First-principles data

| crystal | symmetry | case | functional | remark | result |
|---|---|---|---|---|---|
| HfZrO4 | Pc | C on O's site next to Sc on Hf's site, polar orthorhombic phase, Hf and Zr in alternate (001) planes, charge 0, spin 1/2, on the O site with 2 Hf and 1 Zr at a mean 2.11 Å, about C1 symmetry, nucleus: O with 1 C at 1.39 Å, 1 Sc at 2.05 Å and 1 Zr at 2.12 Å, 1.39 Å from the atom with the most spin | DD-PBE0 on HSE06 geometries | this charge is never the stable one | ¹⁷O isotropic hyperfine coupling constant -15.2 MHz; electron–nuclear dipolar coupling constant T for ¹⁷O (A∥ = A_iso + 2T) -25.7 MHz; ¹⁷O quadrupole coupling constant -6.82 MHz; local spin population from Voronoi analysis 0.150 electrons |
| monoclinic zirconium(IV) oxide | - | As substitutional on O, O site type: 3 × Zr at mean 2.09 Å, spin polarization 0 μB at q = +1 and 1 μB at q = 0, metastable minimum used for q = +1 | r2SCAN meta-GGA | it has rearranged away from the named sites; one charge is never the lowest (negative U); this method missed its lab check | (+/0) defect level above the top of the valence band 2.82 eV; (+/0) defect level below the bottom of the conduction band 1.33 eV |
| 4H-carborundum | - | defect pair of a Sc substitutional on Si and a B substitutional on C, 4H polytype, charge -1, spin 1/2, on the hexagonal site of C and the quasi-cubic site of Si, about Cs symmetry, nucleus: C with 4 Si at 1.86 to 1.90 Å, 2.82 Å from the atom with the most spin, mean of 2 alike | r²SCAN on HSE06 geometries | in a test radical the isotropic part was over 25% off the all-electron value | isotropic HFCC for ¹³C 27.7 MHz; dipolar ¹³C hyperfine coupling constant T (A∥ = a_iso + 2T) 4.45 MHz |
| cubic cobalt disilicide | Fm3̄m, cubic | Os substitutional on Si, rich limits from the elemental reference phases or the onset of spontaneous vacancy formation, neglecting secondary compound phases | optB86b-vdW on r²SCAN geometries | not checked against measurements | dissolution energy of Os from bulk Os (Co-rich) 0.36 eV; dissolution energy of Os from bulk Os (Si-rich) 1.03 eV |
| 1L-MoS₂ | - | one impact of a neutral 50 eV Ar atom, impact at 75° to the surface normal on a slab at 0 K, incoming line at perpendicular distances of 1.74 and 1.81 Å from two uppermost S atoms | r²SCAN molecular dynamics | one trajectory, not a mean | maximum depth d_max of Ar below the topmost host atom (negative above it) -1.84 Å; projectile–S d_min over the whole run 2.02 Å; maximum recoil energy of any S target atom 1.33 eV; maximum recoil energy of any Mo target atom 0.35 eV |
| the aqueous oxidation of the Si-Si bond of Si(OH)2-Si on an edge of a ten-atom cage cut from silicon and capped with H, as on a (100) face (a cluster model of silicon) by H2O2 with NH3 | - | 3 further explicit waters, etchant at 1 mol/L, its parts already together, multistep oxidation | PBE0-D3(BJ)/SMD//B3LYP-D4 | this method missed its lab check | Gibbs free energy of the reactant complex relative to the separated reactants at 25 °C 6.8 kJ/mol; free energy of the Si–O bond-forming transition state TS1 relative to the isolated reactants at 25 °C 45.7 kJ/mol; ΔG of the adduct intermediate with respect to the separate reactants at 25 °C 30.2 kJ/mol; ΔG(TS2) vs. separated reactants (Si–O formation, Si–Si and O–O scission, H transfer, 25 °C) 38.5 kJ/mol; ΔG of the product complex vs. separated reactants (25 °C) -487.6 kJ/mol |
| beta-gallium sesquioxide | C2/m, monoclinic | defect pair of a Li substitutional on Ga and a Hf substitutional on Ga, charge -1, on the Ga site with 6 O at 1.94 to 2.07 Å, atom: Hf with 6 O at 1.94 to 2.24 Å, part of the defect | HSE06 ΔSCF on r²SCAN geometries | such values missed their lab check, which had only other elements; the frozen core may make Hf's shifts 10 to 20% too large | Hf 4f core-level binding energy shift relative to substitutional Hf on the Ga site in charge state +1 -1.12 eV |
| single chromium adatom supported on monolayer SnS₂ in the 1T phase | - | - | r²SCAN+rVV10 | this method missed its lab check on metal adatoms | adsorption energy relative to the free atom (negative = bound) -3.204 eV |